First-principles data

Cu₂ZnSiTe₂S₂(100) surface in C2 | HSE06, as a correction to r2SCAN+rVV10 (remark: about 0.5 eV more on a face of like energy) | HSE06 ionisation potential (IP) for the lowest-energy facet 5.04 eV | E_vac − EC (HSE06) 3.05 eV
LiCa₄Ag₃(001) surface in Pmm2 | DFT-r2SCAN | r2SCAN E_ads(NH₃, molecular) -0.76 eV
MgZnSi₂P₄ in I4̄ | TASK | theoretical TASK band gap indirectness (E_dir − Eg) 0.00 eV
MoGa₂(111) surface in Fddd | DFT-r2SCAN | specific surface energy 1.54 J/m2
YZr₃N₄ in Pm3̄m, aluminum interstitial (Alᵢ) | DFT-r2SCAN (remark: with one N atom pushed out of its site, with the framework broken) | binding energy (BE) of one additional Al atom -6.73 eV
Y₂Ni₂Sn in Immm | r2SCAN+rVV10 | net magnetic moment μ 0.00 μ_B/atom
Y3Ga3Si in Imm2 | DFT-r2SCAN | signed distance to the hull of all other phases (positive above) 28 meV per atom | DOS at the Fermi level 0.49 per eV per atom
FeSi-type osmium monosilicide | DFT-HSE06 | theoretical minimum vertical gap between the valence and conduction bands 1.19 eV; vs measured: band gap 0.34 eV (cubic)
Sc2GeS4 in Pnma | DFT-r2SCAN | theoretical band gap 1.37 eV
AgCd₂AlTe₄ in I4̄2m, hydrogen interstitial (Hᵢ) | the study of a defect in DD-RSH-CAM (with r2SCAN+rVV10's lattice and size correction) | donor ionisation energy EC − ED calculated with DD-RSH-CAM 1.01 eV | defect acceptor level above the VBM (DD-RSH-CAM) 1.25 eV | distance of the deepest charge transition level from the closer band edge, calculated with DD-RSH-CAM 1.01 eV | ΔE_form(H_i, q = +1, EF = E_VBM) from DD-RSH-CAM with a H₂(g) reservoir 0.79 eV
D03 TaW₃, oxygen interstitial (Oᵢ) | DFT-r2SCAN | binding energy (BE) of one additional O atom 0.67 eV | excess volume of the cell with one added O atom over the pristine cell 9.0 Å^3 | change in the cell's net magnetic moment due to a single oxygen interstitial 0.00 Bohr magnetons
phosphorus(021) surface in C2/m | r2SCAN+rVV10 | specific surface energy 0.15 J/m2
SrSn3Se4 in Pm | G0W0 with the Wannier-Mott model (from r2SCAN) | G0W0-BSE energy of the first direct exciton 1.15 eV
Nb₂W₃Mo₂ in R3̄m | DFT-r2SCAN | net transport spin polarization along the majority-spin direction 0.00 % | ħω_p (minimum over directions) 6.18 eV | maximum plasma frequency over all directions 6.67 eV | ρλ figure of merit 9.6 10⁻¹⁶ Ω m² | (ρλ)_min (best transport axis) 9.4 10⁻¹⁶ Ω m² | (ρλ)_max (worst axis) 10.0 10⁻¹⁶ Ω m²
Pd4GaSi in Pmc21, (021) surface | DFT-r2SCAN | specific surface energy 1.56 J/m2
Sr₃Cu₂Ge₃ in Pnma, elements: metals | DFT-r2SCAN | E_form of the lowest-energy stoichiometric antisite pair 0.38 eV